Computed values

- TS for Sc-O bond rupture in ScCl$_{2}$(H$_{2}$O)-OSc(OH)$_{2}$(H$_{2}$O) (cluster model of Sc$_{2}$O$_{3}$) by aqueous OH⁻, 3 further explicit waters, etchant at 1 mol/L, hydrolysis; at this point: Sc-O breaks: ωB97M-V/SMD//B3LYP-D4 Wiberg bond order (WBO) of the scandium–oxygen bond to the leaving group 0.06, intrinsic atomic orbital (IAO) charge on the Sc center 1.19 e, intrinsic atomic orbital (IAO) charge of the departing oxygen -0.85 e